DFT results

We ran HSE06, with r²SCAN's spin-orbit correction on hexagonal InO<sub>3</sub>Y (P6<sub>3</sub>cm) and found that its theoretical band gap energy E<sub>g</sub> of the photodiode material is 3.60 eV.
We ran HSE06, with r²SCAN's spin-orbit correction on tetragonal Ag<sub>4</sub>BaTe<sub>3</sub> (P4/mmm) and found that its theoretical band gap energy E<sub>g</sub> of the photodiode material is 0.66 eV.
When SrAl2Se4 (Cccm) is calculated with HSE06, with r²SCAN's spin-orbit correction, the theoretical band gap energy E<sub>g</sub> of the photodiode material is 4.06 eV.
We ran HSE06, with r²SCAN's spin-orbit correction on tetragonal Cd<sub>2</sub>CuGaTe<sub>4</sub> (I-4) (wavelength: 470, thickness: 500, diameter: 20, bias: 1.2, gap: HSE06, bands: semilocal) and found that its theoretical band gap energy E<sub>g</sub> of the photodiode material is 1.07 eV.
We ran HSE06, with r²SCAN's spin-orbit correction on cubic ILaPt (P2<sub>1</sub>3) (wavelength: 530, thickness: 600, diameter: 10, bias: 0.5, gap: HSE06, bands: semilocal) and found that its theoretical band gap energy E<sub>g</sub> of the photodiode material is 2.29 eV.
When GeSi2O6 (C2/c) is calculated with HSE06, with r²SCAN's spin-orbit correction, the theoretical band gap energy E<sub>g</sub> of the photodiode material is 6.63 eV.
When monoclinic S<sub>3</sub>Sb<sub>2</sub> (P2<sub>1</sub>/c) is calculated with HSE06, with r²SCAN's spin-orbit correction, the theoretical band gap energy E<sub>g</sub> of the photodiode material is 2.19 eV.
We ran HSE06, without spin-orbit coupling on rhombohedral Al<sub>4</sub>C<sub>3</sub> and found that its theoretical band gap energy E<sub>g</sub> of the photodiode material is 2.16 eV.
We ran HSE06, with r²SCAN's spin-orbit correction on monoclinic NaP<sub>2</sub>S<sub>6</sub>Sb (P2<sub>1</sub>) and found that its theoretical band gap energy E<sub>g</sub> of the photodiode material is 2.86 eV.
We ran G0W0 from r²SCAN, with r²SCAN's spin-orbit correction on HgCd2Te2Se (I-4m2) (wavelength: 850, thickness: 600, diameter: 5, bias: 1.2, gap: G0W0, bands: hse06) and found that its theoretical band gap energy E<sub>g</sub> of the photodiode material is 0.61 eV.
When BaAl2Se2S2 (Cccm) is calculated with HSE06, with r²SCAN's spin-orbit correction, the theoretical band gap energy E<sub>g</sub> of the photodiode material is 4.29 eV.
We ran HSE06, without spin-orbit coupling on Tm2Sn2O7 (Fd-3m) (remark: 4f levels left out) and found that its theoretical band gap energy E<sub>g</sub> of the photodiode material is 4.50 eV.
We ran HSE06, with r²SCAN's spin-orbit correction on Bi2SeS2 (R-3m) and found that its theoretical band gap energy E<sub>g</sub> of the photodiode material is 0.66 eV.
When cubic TeZn (F-43m) is calculated with HSE06, with r²SCAN's spin-orbit correction, the theoretical band gap energy E<sub>g</sub> of the photodiode material is 2.05 eV.
We ran HSE06, with r²SCAN's spin-orbit correction on Ag2InGaO4 (P-3m1) and found that its theoretical band gap energy E<sub>g</sub> of the photodiode material is 1.74 eV.
When monoclinic Ge<sub>3</sub>MoO<sub>6</sub> (C2/c) is calculated with HSE06, with r²SCAN's spin-orbit correction, the theoretical band gap energy E<sub>g</sub> of the photodiode material is 2.78 eV.
We ran HSE06, with r²SCAN's spin-orbit correction and a shift set by hand on trigonal CdHgS<sub>2</sub> (P3m1) (wavelength: 580, thickness: 600, diameter: 10, bias: 0.5, gap: HSE06, bands: semilocal, shift: 0.36) (remark: with an input set by hand) and found that its theoretical band gap energy E<sub>g</sub> of the photodiode material is 1.51 eV.
When trigonal As<sub>2</sub>K<sub>2</sub>S<sub>6</sub>Sn (P-3) is calculated with HSE06, with r²SCAN's spin-orbit correction, the theoretical band gap energy E<sub>g</sub> of the photodiode material is 1.93 eV.
We ran HSE06, without spin-orbit coupling on ZnCl2 (I-42d) and found that its theoretical band gap energy E<sub>g</sub> of the photodiode material is 5.66 eV.
We ran HSE06, with r²SCAN's spin-orbit correction on cubic Ba<sub>2</sub>MgO<sub>6</sub>Te (Fm-3m) and found that its theoretical band gap energy E<sub>g</sub> of the photodiode material is 4.11 eV.
We ran HSE06, without spin-orbit coupling on Ca3N2 (Ia-3) and found that its theoretical band gap energy E<sub>g</sub> of the photodiode material is 2.05 eV.
We ran HSE06, with r²SCAN's spin-orbit correction on Ag2HgO2 (P43212) and found that its theoretical band gap energy E<sub>g</sub> of the photodiode material is 1.45 eV.
When Rb2HfS4 (Pbca) is calculated with HSE06, with r²SCAN's spin-orbit correction, the theoretical band gap energy E<sub>g</sub> of the photodiode material is 3.05 eV.
When K2CeAg2S4 (C2/m) is calculated with HSE06, with r²SCAN's spin-orbit correction, the theoretical band gap energy E<sub>g</sub> of the photodiode material is 1.25 eV.